Calculated properties

* adsorbate-free Cu(111) surface, ordered monolayer of the carboxylic acid C9H18O2 (R-COOH → RCOO* + ½ H2, R = octyl), coverage 3.64 molecules nm⁻², 1 per surface cell: optB88-vdW on rev-vdW-DF2 geometries (remark: not checked against measurements) ΔE_rxn per molecule (vs uncoated surface + gas, negative if favourable) -1.56 eV
* clean monoclinic HfO₂(001), ordered monolayer of the thiol C2H6S (R-SH → RS* + H*, R = ethyl, H* on a surface anion), coverage 2.53 molecules nm⁻², 2 per surface cell: r2SCAN+rVV10 on rev-vdW-DF2 geometries (remark: not checked against measurements) ΔE_rxn per molecule (vs uncoated surface + gas, negative if favourable) -2.06 eV
* adsorbate-free W(110) surface, ordered monolayer of the phosphonic acid C12H24F3O3P (R-PO(OH)2 → RPO3H* + ½ H2, R = 12,12,12-trifluorododecyl), coverage 3.54 molecules nm⁻², 1 per surface cell: optB88-vdW on rev-vdW-DF2 geometries (remark: not checked against measurements) ΔE_rxn per molecule (vs uncoated surface + gas, negative if favourable) -4.13 eV
* hydroxylated α-cristobalite SiO₂(101) with 4.9 OH/nm² as single silanols, ordered monolayer of the aminosilane C11H19NSi (O-H* + R-SiMe2(NMe2) → O-SiMe2R* + HNMe2, R = benzyl), coverage 2.45 molecules nm⁻², 2 per surface cell: rev-vdW-DF2 (remark: not checked against measurements) ΔE_rxn per molecule (vs uncoated surface + gas, negative if favourable) -1.09 eV, reaction energy per unit area relative to the uncoated surface and gas-phase molecules (negative = favorable) -2.7 eV/nm²
* bare Au(111), ordered monolayer of the carboxylic acid C19H38O2 (R-COOH → RCOO* + ½ H2, R = octadecyl), 3.92 molecules per nm², 2 per cell: optB88-vdW on rev-vdW-DF2 geometries (remark: not checked against measurements; without the herringbone reconstruction) ΔE_rxn per molecule (vs uncoated surface + gas, negative if favourable) -1.86 eV
* clean Cu₂O(111) surface, ordered monolayer of the phosphonic acid C12H24F3O3P (R-PO(OH)2 → RPO3H* + H*, R = 12,12,12-trifluorododecyl, H* on a surface anion), coverage 2.15 molecules nm⁻², 2 per surface cell: rev-vdW-DF2 (remark: not checked against measurements; a non-stoichiometric surface may be more stable; a proton has passed between the heads, so the equation gives their average form; includes a rearrangement of the surface) ΔE_rxn per molecule (vs uncoated surface + gas, negative if favourable) -3.15 eV, reaction energy per unit area relative to the uncoated surface and gas-phase molecules (negative = favorable) -6.8 eV/nm²
* clean alpha-Al₂O₃ (0001), ordered monolayer of the thiol C11H22S (R-SH → RS* + H*, R = undec-10-enyl, H* on a surface anion), coverage 2.56 molecules nm⁻², 1 per surface cell: optB88-vdW on rev-vdW-DF2 geometries (remark: not checked against measurements) ΔE_rxn per molecule (vs uncoated surface + gas, negative if favourable) -2.72 eV
* adsorbate-free Mo(110) surface, ordered monolayer of the alkyne C6H10 (R-C≡CH → RCC* + ½ H2, R = butyl), coverage 3.58 molecules nm⁻², 1 per surface cell: rev-vdW-DF2 (remark: not checked against measurements) ΔE_rxn per molecule (vs uncoated surface + gas, negative if favourable) -3.75 eV, reaction energy per unit area relative to the uncoated surface and gas-phase molecules (negative = favorable) -13.4 eV/nm², bare-substrate work function 4.86 eV